Calculated properties

TaMnCoAl [No. 216] (absolute temperature 300 K) was studied in DFT-r2SCAN, where its frequency at 50% cumulative lattice thermal conductivity equals 77 cm-1 and its frequency at 90% cumulative lattice thermal conductivity equals 161 cm-1.